Calculated properties

DFT-PBEsol predicts that ordered MgSe0.5Te0.5 [I-42d, No. 122] has a static dielectric constant κ of 7.8.
DFT-r2SCAN gives Ca2V2O7 [P-1] (+3% uniaxial strain along [010]) a static dielectric constant κ of 13.9.
DFT-r2SCAN gives SnMoO4 [P213, No. 198] (biaxial ε∥ = +1.5%, (001) plane) a static dielectric constant κ of 16.2.
r2SCAN+D3(BJ)-ATM predicts that SnSi2O6 [C2] has a static dielectric constant κ of 5.6.
DFT-r2SCAN predicts that CaZrF6 (calcium zirconium hexafluoride) [C2/m, No. 12] (same cell size and shape as CaTiF6) has a static dielectric constant κ of 5.9.
DFT-PBEsol predicts that Lu3ScC2F4 [Cm] (remark: doubtful) has a static dielectric constant κ of 24.6.
DFT-PBEsol predicts that Y2CaO4 [Fd-3m, No. 227] has a static dielectric constant κ of 13.5.
DFT-r2SCAN predicts that CsLaO2 [P63/mmc] has a static dielectric constant κ of 20.2.